MnCo2Ge [Fm-3m] (on the lattice of MnCo2Si) was studied in PET-OMat-S (machine-learned potential), where its bulk modulus equals 251 GPa. Zn4Ga2O7 [P63/mmc] was studied in DFT-PBEsol, where its CBM effective mass equals 0.17 m_0. Sr2HfTiO6 [Amm2] (started as Amm2) was studied in DFT-PBEsol, where its modulus of rigidity (Hill average) equals 74.12 GPa, its Young's modulus E in the Hill approximation equals 190.3 GPa, its isotropic Poisson ratio (VRH) equals 0.284, its polycrystalline longitudinal elastic wave velocity vl equals 6.212 km/s and its aggregate shear-wave velocity VS equals 3.414 km/s. FeCo2 [P-6m2] (+2.4% biaxial strain in the (0001) plane, other dimensions held) was studied in DFT-PBEsol, where its net spin moment equals 1.80 Bohr magnetons per atom.